Simulation summary

[RPBE ΔSCF on r²SCAN+rVV10 geometries] clean (110) surface of molybdenum, C atom (in C6H5S; bonded to H and 2 C, and to Mo of the surface; C-C 1.43 to 1.46 Å, C-surface Mo 2.23 Å; one of 2 alike) of reacted PhSH (split into C6H5S (on Mo) and H (on Mo)), at a coverage of 0.89/nm² (remark: not checked against measurements; other products may be lower): core-level C 1s binding-energy shift (relative to C bonded to H and 2 C in gaseous PhSH, C-C 1.39 Å, the higher in binding energy of 2 such, after adding the adsorbate-free surface's work function) = -1.78 eV
[r²SCAN ΔSCF on r²SCAN+rVV10 geometries] (0001) face of beta-Si₃N₄ bearing 6.0 NH₂ and 6.0 NH species per square nanometre, C atom (in C5CrO5; bonded to O and Cr; one of 5 alike) of the adsorbed product of the step Cr(CO)6 → Cr(CO)5* + CO, at a coverage of 0.67/nm² (remark: not checked against measurements; the product may have lower forms; less sure, as electrons probably drifted into a level that the hole pulls down): C 1s binding energy shift relative to C bonded to O and Cr in gas-phase Cr(CO)₆ = -2.71 eV, core-hole screening contribution to the C 1s binding-energy shift relative to C bonded to O and Cr in gaseous Cr(CO)₆ = -1.06 eV
[PBEsol ΔSCF on r²SCAN+rVV10 geometries] (101) face of alpha-cristobalite SiO₂ carrying 4.9 hydroxyls per square nanometre as single silanols, C atom (in C8H21N2Sn; bonded to 3 H and C; one of 3 alike) of the adsorbed product of the step O-H* + Sn(tBu)(NMe2)3 → O-Sn(tBu)(NMe2)2* + HNMe2, at a coverage of 0.61/nm² (remark: not checked against measurements; the product may have lower forms): core-level C 1s binding-energy shift (relative to C bonded to 3 H and C in gaseous Sn(tBu)(NMe2)3) = 0.19 eV
[r²SCAN ΔSCF on r²SCAN+rVV10 geometries] non-crystalline InGaZnO₄ carrying 6.9 OH per nm² of surface, C atom (bonded to 3 H and N; one of 8 alike) of intact adsorbed Zr(NMe2)4, at a coverage of 0.86/nm² (remark: not checked against measurements; one small patch, and a learned potential made the glass; the surface is metastable, as it has a lower form; at best metastable, as a reacted form is lower): C 1s core-level binding-energy shift relative to C bonded to 3 H and N in gaseous Zr(NMe2)4, averaged over 8 such atoms = -0.34 eV, initial-state part of the C 1s shift (relative to C bonded to 3 H and N in gaseous Zr(NMe2)4, a mean over 8 such atoms) = 0.48 eV, screening part of the C 1s XPS binding-energy shift relative to C bonded to 3 H and one N in gas-phase TDMAZ, averaged over 8 such atoms = -0.82 eV
[r²SCAN ΔSCF on r²SCAN+rVV10 geometries] adsorbate-free Ge(100) with buckled Ge-Ge dimers in a p(2×2) arrangement, C atom (bonded to H, 2 C and Pt) of intact adsorbed Pt(MeCp)Me3, at a coverage of 0.78/nm² (remark: not checked against measurements; partly dissociated, with a bond stretched by over 18%; at best metastable, as a reacted form is lower; less sure, as electrons probably drifted into a level that the hole pulls down): core-level C 1s binding-energy shift (relative to C bonded to H, 2 C and Pt in gaseous Pt(MeCp)Me3, 1.42, 1.43 and 2.33 Å from its heavy neighbours) = -0.88 eV, final-state (screening) part of the C 1s shift (relative to C bonded to H, 2 C and Pt in gaseous Pt(MeCp)Me3, 1.42, 1.43 and 2.33 Å from its heavy neighbours) = -1.63 eV
[PBEsol ΔSCF on r²SCAN+rVV10 geometries] HfO₂(1̄11) (monoclinic, fluorinated, F coverage 18.3 nm⁻²), C atom (bonded to 2 H, O and C; C-O 1.47 Å, C-C 1.50 Å; one of 3 alike) of intact adsorbed Si(OEt)4, at a coverage of 0.76/nm² (remark: not checked against measurements; the surface is metastable, as it has a lower form; a bond of the surface opens): shift in C 1s binding energy relative to C bonded to 2 H, O and C in gas-phase Si(OEt)4 (TEOS) = 1.38 eV
[RPBE ΔSCF on r²SCAN+rVV10 geometries] bare Ir(111), C atom (in C2H6N; bonded to 3 H and N; one of 2 alike) of the adsorbed product of the step Hf(NMe2)4 → Hf(NMe2)3* + NMe2*, coverage 0.98 per nm² (remark: not checked against measurements; the product may have lower forms): core-level C 1s binding-energy shift (relative to C bonded to 3 H and N in gaseous Hf(NMe2)4, a mean over 8 such atoms, after adding the adsorbate-free surface's work function) = -0.41 eV
[HSE06 ΔSCF] nitrided SiO2 on the polar faces of 4H-SiC, C atom (bonded to 3 Si at 1.80 to 1.82 Å; 1.9 Å from the defect's centre; 3.4 Å into the 4H-SiC from the interface at the C face (000-1) of 4H-SiC) at interstitial H (charge -1; 2.1 Å into the 4H-SiC from the interface at the C face (000-1) of 4H-SiC) in a stack (remark: atoms' shifts narrowly missed their lab check; one small model of the interface): C 1s core-level shift relative to the same atom in the defect-free structure = -2.04 eV